DFT results

According to PBE, Hf at the Nb position (site 2 of 3) in Nb4AsP3 (C2) (12.5% Hf) (remark: doubtful) has an electronic density of states near the Fermi level (within about 0.4 eV) of 0.371 states/eV per atom.

At the AM05 level, Ga at the In position in CaIn2 (P63/mmc) (under -2.4% of biaxial strain in the (0001) plane, 25% Ga) shows an electronic density of states near the Fermi level (within about 0.4 eV) of 0.173 states/eV per atom.

At the PBE level, a neutral Ti-site vacancy in Ti2HfCN2 (P-3m1) (24-atom cell) shows an electronic density of states near the Fermi level (within about 0.4 eV) of 0.186 states/eV per atom.

At the LAK level, a substitutional Ru dopant in fcc cobalt (6.25% Ru) shows an electronic density of states near the Fermi level (within about 0.4 eV) of 0.590 states/eV per atom, a spin polarization ratio near the Fermi energy of -59.64 %, a cell spin magnetic moment of 30.12 μ_B and a maximum site-projected spin moment of 1.991 μ_B.

At the SCAN level, Hf2Zr3Pb (P-6m2) shows an electronic density of states near the Fermi level (within about 0.4 eV) of 0.790 states/eV per atom.

According to BLYP, P at the C position (site 3 of 3) in Ti8C5 (R-3m) (20% P) has an electronic density of states near the Fermi level (within about 0.4 eV) of 0.548 states/eV per atom.

According to PBE+D3(BJ), SrCaMg4 (P63mc) (remark: doubtful) has an electronic density of states near the Fermi level (within about 0.4 eV) of 0.742 states/eV per atom.

According to LAK, HfMo2Nb2C5 (Imm2) has an electronic density of states near the Fermi level (within about 0.4 eV) of 0.427 states/eV per atom.

According to AM05, a neutral Te-site vacancy in PtSeTe (P3m1) (27-atom cell) has an electronic density of states near the Fermi level (within about 0.4 eV) of 0.415 states/eV per atom.

According to LDA, Pb at the Pt position in Cu3Au-type PtCu3 (25% Pb) has an electronic density of states near the Fermi level (within about 0.4 eV) of 0.252 states/eV per atom.

According to PBEsol, Hf at the Zr position in Zr2AlN MAX phase (25% Hf) has an electronic density of states near the Fermi level (within about 0.4 eV) of 0.365 states/eV per atom.

At the PBEsol level, Cu4SeTe3 (P-6m2) shows an electronic density of states near the Fermi level (within about 0.4 eV) of 0.494 states/eV per atom.

According to PBE, Se at the S position in a sheet of TaS2 (tantalum(IV) sulfide) (1 in 24) has an electronic density of states near the Fermi level (within about 0.4 eV) of 0.444 states/eV per atom.

At the PBEsol level, LuRu3C (Cmmm) (under +2.4% of biaxial strain in the (110) plane (on the ordered crystal's own axes)) shows an electronic density of states near the Fermi level (within about 0.4 eV) of 0.893 states/eV per atom.

At the PBEsol level, BaSrRhO4 (I4mm) shows an electronic density of states near the Fermi level (within about 0.4 eV) of 0.522 states/eV per atom, a spin polarization ratio near the Fermi energy of -11.47 % and a maximum site-projected spin moment of 0.252 μ_B.

At the PBE level, rock-salt InSe (Fm-3m) shows an electronic density of states near the Fermi level (within about 0.4 eV) of 0.453 states/eV per atom.